With DFT (r2SCAN), we obtain for Y₃Sc₂Ge₃ (space group P6₃/mcm) a density of 5.19 g cm⁻³, an energy relative to competing phases of 2 meV per atom, a cohesion energy of 4.93 eV per atom and an electronic density of states at the Fermi level N(E_F) of 0.48 per eV per atom.
Calculations on ThCoH₈ (space group Fm3̄m) with DFT (r2SCAN) yield a formation energy of 0.0 eV per atom.
With rev-vdW-DF2, we obtain for AlNBr₄ (space group C2/m) a magnetization M of 0.0 μ_B/atom.
With DFT (r2SCAN), we obtain for Cu₂CdSiSe₄ (space group I4̄) a magnetization M of 0.0 μ_B/atom.
When ScAs (Fm-3m) is measured, the cohesive energy is 945 kJ/mol (heats of formation). Calculations on rock-salt ScAs (space group Fm-3m) with r2SCAN+rVV10 yield a density of 4.90 g cm⁻³, an energy relative to competing phases of -405 meV per atom, a cohesion energy of 5.25 eV per atom and an electronic density of states at the Fermi level N(E_F) of 0.11 per eV per atom.
As measured, NbSbO4 (Pna21) has a density of 5.728 g/cm³ (stibiocolumbite, calculated from X-ray cell). With DFT (r2SCAN), we obtain for NbSbO4 (space group Pna21) a density of 5.66 g cm⁻³, an energy relative to competing phases of -32 meV per atom and a cohesion energy of 5.69 eV per atom.
Calculations on InTiTaO₆ (space group Pna2₁) with DFT (r2SCAN) yield a formation energy of -2.9 eV per atom.
Calculations on Bi2Te (space group P-3m1) with DFT (PBEsol) yield a density of 8.91 g cm⁻³ and an electronic density of states at the Fermi level N(E_F) of 0.05 per eV per atom.